Computed values

C16H10ZnN4O2 (No. 2), under an applied pressure of 4 GPa / HSE06+D3 / theoretical smallest direct gap: 3.237 eV
RuSi2 (No. 225) / GGA-PBEsol / density of states within about 0.2 eV of the Fermi level: 0.732 states/eV per atom / mean Fermi velocity: 5.779 10⁵ m/s